Crystal  Space group  Case  Functional  Remark  Result
trigonal lutetium copper selenide LuCuSe₂  P3m1, trigonal  -  r²SCAN  the crystal is unstable  energy to release solid Se 0.35 eV per Se atom
orthorhombic potassium copper niobium selenide K₂CuNbSe₄  Fddd, orthorhombic  species: Se, start: crystal  r²SCAN  the crystal is unstable  energy to release solid Se 0.90 eV per Se atom
Rb3Nb2AsSe11  Cc  -  r2SCAN+rVV10  -  energy to release solid Se 0.20 eV per Se atom; first-stage gravimetric selenium release capacity 20.3 %
orthorhombic cesium copper thorium selenide CsCuThSe₃  Cmcm, orthorhombic  -  r²SCAN  -  energy to release solid Se 1.69 eV per Se atom; first-stage gravimetric selenium release capacity 5.9 %
orthorhombic BaCu₂Se₂  -  -  r²SCAN  -  energy to release solid Se 0.47 eV per Se atom; first-stage gravimetric selenium release capacity 18.7 %
hexagonal rubidium scandium selenide RbScSe₂  P6₃/mmc, hexagonal  -  r2SCAN+rVV10  -  energy to release solid Se 3.57 eV per Se atom; first-stage gravimetric selenium release capacity 13.7 %